When the rhodium (100) surface with adsorbed CH3O (slab cell with a surface area of 1.16 nm²) is calculated with r2SCAN+rVV10//rev-vdW-DF2, the mean formation energy per adsorbate (8.6 per nm², against CH4(g), H2O(g) and H2(g)) is 0.86 eV and the mean formation energy per adsorbate (10.3 per nm², against CH4(g), H2O(g) and H2(g)) is 1.09 eV.
When the atomic-Br-covered Al-terminated D023-ZrAl3(110) surface (slab cell with a surface area of 1.47 nm²) is calculated with rev-vdW-DF2 (remark: not checked against measurements), the mean formation energy per adsorbate (9.5 per nm², against Br2(g)) is -1.75 eV and the mean formation energy per adsorbate (10.2 per nm², against Br2(g)) is -1.69 eV.